Crystal  Symmetry  Functional  Real part of the relative permittivity at 633 nm  Imaginary part of the relative permittivity at 633 nm
Sc4MgNi5  P4/mmm, no. 123  r²SCAN  -2.4  8.1